{"compound": "MgAl2SiO6", "space_group": "R3, #146", "method": "hybrid DFT (HSE06)", "computed E_g (direct) [eV]": 7.98, "mass density [g/cm^3]": 3.95, "decomposition energy (negative if stable) [meV atom⁻¹]": 103}
{"compound": "K2TlCo8Te8", "space_group": "P4/mmm, #123", "method": "DFT (r2SCAN)", "enthalpy of formation [eV per atom]": -0.21}
{"compound": "Ca2TaNbO4F2", "space_group": "Pm, #6", "method": "DFT (r2SCAN)", "mass density [g/cm^3]": 5.93, "decomposition energy (negative if stable) [meV atom⁻¹]": 27, "E_coh per atom [eV per atom]": 6.47}
{"compound": "Ag2Be17S18", "space_group": "P-4m2, #115", "system": "(102) facet", "method": "DFT (r2SCAN)", "surface energy per unit area [J/m^2]": 0.79}
{"compound": "K4Dy3BiSe8", "space_group": "R-3m, #166", "system": "gap: HSE06, wavelength: 193, period: 100, width: 30, height: 150", "method": "an index that was given by hand", "remark": "with an index that was given by hand", "ER of the wire-grid polarizer (WGP) at 193 nm [dB]": 62.9, "WGP transmission T (λ = 193 nm) [%]": 28, "refractive index n of the film at 193 nm": 2.21, "extinction coefficient κ of the film at a wavelength of 193 nm": 1.18}
{"compound": "barium iodate", "space_group": "Fdd2, #43", "method": "r2SCAN+rVV10", "net magnetic moment μ [μ_B/atom]": 0.00}
{"compound": "HfBeSi", "space_group": "Pmmm", "method": "optB86b-vdW", "net magnetic moment μ [μ_B/atom]": 0.00}
{"compound": "MnHg2In4Sn2", "space_group": "P2/m, #10", "method": "DFT (r2SCAN)", "maximum magnetic moment on an individual atom [μB]": 3.83, "magnetization [T]": 0.00, "abs((N_↑ − N_↓)/(N_↑ + N_↓)) at E_F [%]": 0.00, "E(lowest non-FM order) − E(FM) [meV per magnetic atom]": -10}
{"compound": "CsAu2In3", "space_group": "R-3m, #166", "method": "DFT (r2SCAN)", "enthalpy of formation [eV per atom]": -0.30}
{"compound": "HgGaAlGeAs4", "space_group": "I-4", "method": "DFT (r2SCAN)", "average volume per atom [Å^3/atom]": 24.0}
{"compound": "HgZnGeTe4", "space_group": "I-4, #82", "method": "hybrid DFT (HSE06)", "computed bandgap [eV]": 0.96}
{"compound": "ZnBe2N2", "space_group": "R-3m, #166", "method": "r2SCAN, of the electrons alone, at long wavelengths", "optical anisotropy Δn": 0.533, "refractive index (RI)": 2.522}